Simulation summary

When the (110) surface of Ti5In4Ga (space group P4/mmm) (8.3 Å film) is calculated with r²SCAN+D3(BJ)-ATM, the calculated bandgap is 0.00 eV.

When the (010) surface of orthorhombic gallium orthoniobate (GaNbO$_4$) (space group Pnc2) (4.7 Å film) is calculated with r2SCAN meta-GGA, the ionization potential (IP) is 9.00 eV.

When a (10-10)-oriented slab of AuMg$_3$Pd$_2$Sc$_3$ (about 12 Å thick (on the ordered crystal's own axes), with In for the outermost Mg) is calculated with optB86b-vdW, the work function φ is 3.90 eV.

When the (010) surface of SrNiF4 (space group Cmc21) (7.2 Å film) is calculated with DFT-LDA (remark: not the ground state; doubtful: it includes the strain energy of another functional's geometry), the specific surface energy is 0.58 J m-2.

We ran HSE06 hybrid DFT on trigonal In$_2$MgRh$_3$ (space group P-3m1) (remark: doubtful: it includes the strain energy of another functional's geometry) and found that its ΔE$_f$ is -0.76 eV/atom.

When a neutral vacant Se site (site 2 of 3) in monoclinic Pt$_2$Se$_3$ (space group C2/m) (30-atom cell) is calculated with r²SCAN+D3(BJ), the average outward movement of the atoms coordinating the defect site is -0.009 angstrom and the max. displacement of host atoms is 0.087 angstrom.

We ran GGA-PBEsol on a neutral Si vacancy (site 11 of 11) in GeSi11C2 (space group Cm) (28-atom cell) and found that its electronic density of states near the Fermi level (within about 0.4 eV) is 0.182 states/eV per atom.

When I substituting for Se (site 2 of 3) in Hg6SSe5 (space group C2) (1 in 15) is calculated with r²SCAN+D3(BJ), the a is 7.437 angstrom, the lattice constant b is 4.333 angstrom, the cell length c is 19.72 angstrom, the ⟨d$_{NN}$⟩ (dopant site, 2-fold coordination) is 2.908 angstrom and the change in average atomic volume is 1.440 %.

When the (100) surface of tetragonal AuPdSn$_2$Sr (space group P4/nmm) (4.7 Å film) is calculated with DFT-LDA (remark: doubtful: it includes the strain energy of another functional's geometry), the specific surface energy is 0.99 J m-2.

We ran r²SCAN+D3(BJ)-ATM on orthorhombic Al$_3$AsBP$_3$ (space group Pmm2) and found that its calculated max. energy gap near E$_F$ is 1.016 eV and its calculated highest occupied to lowest unoccupied eigenvalue gap is 1.016 eV.

We ran HISS on the (010) surface of monoclinic MgSn$_5$Te$_6$ (space group C2/m) (19.8 Å film) and found that its ionization potential (IP) is 4.86 eV.

When tetragonal As$_2$CoFePd$_2$ (space group P-4m2) is calculated with MACE-MPA-0 (machine-learned potential), the mean atomic volume is 14.0 Å³/atom.

When tetragonal AuIn$_2$Sc$_3$ (space group P4/mmm) is calculated with r²SCAN+SOC (remark: doubtful: it includes the strain energy of another functional's geometry), the ΔE$_f$ is -0.67 eV/atom.

When a neutral Se-on-Cl antisite in monoclinic Cl$_2$Ni$_3$O$_{10}$Se$_4$ (space group C2/m) (38-atom cell) is calculated with r²SCANh (remark: not the ground state), the calculated max. energy gap near E$_F$ is 1.658 eV, the calculated highest occupied to lowest unoccupied eigenvalue gap is 1.088 eV, the net spin magnetic moment per cell is 11 μ_B and the maximum spin magnetic moment on a single atom is 1.726 μ_B.

We ran GGA-PBEsol on the (100) surface of tetragonal AgAuZr$_6$ (space group I4/mmm) (6.7 Å film) and found that its specific surface energy is 1.80 J m-2.

When a Ni substitutional on Au in tetragonal AuRuTa (space group I4mm) (1 in 9) is calculated with TPSS (remark: doubtful: it includes the strain energy of another functional's geometry), the substitutional energy is 0.27 eV.

We ran DFT-LDA on Ru substituting for Cd in CdAs2 (space group I4122) (1 in 8) (remark: doubtful: it includes the strain energy of another functional's geometry) and found that its substitutional energy is 2.39 eV.

When an Al substitutional on Fe in orthorhombic iron tetraboride (FeB$_4$) (space group Pnnm) (1 in 8) is calculated with HSE06 hybrid DFT, the electronic density of states near the Fermi level (within about 0.4 eV) is 0.156 states/eV per atom.

When the (10-11) surface of rhombohedral S$_3$Sr$_4$ (space group R-3m) (10.9 Å film) is calculated with GGA-PBEsol, the specific surface energy is 0.87 J m-2.

When orthorhombic dialuminum triselenide (Al$_2$Se$_3$) (space group Cmc2$_1$) is calculated with optB88-vdW, the calculated bandgap is 1.79 eV. As measured, Al2Se3 (wurtzite, P63mc) has a band gap of 3.1 eV (298 K).

When the (10-10) surface of trigonal potassium chromium disulfide (KCrS$_2$) (space group P-3m1) (6.2 Å film) is calculated with PBEsol+DMFT, the calculated bandgap is 0.48 eV.

When a Cd substitutional on Pd (12-fold site) in tetragonal AlHfPd$_5$ (space group P4/mmm) (1 in 20) is calculated with GGA-PBEsol, the electronic density of states near the Fermi level (within about 0.4 eV) is 0.138 states/eV per atom.

We ran PET-OMAD-S (machine-learned potential) on a neutral Ga-on-In antisite (site 2 of 6) in monoclinic GaIn$_6$P$_6$Sb (space group Cm) (42-atom cell, from the pure elements) and found that its formation energy is -0.25 eV.

We ran GGA-PBEsol on Sr2Pd2Zn3 (space group C2/m) and found that its electronic density of states near the Fermi level (within about 0.4 eV) is 0.437 states/eV per atom.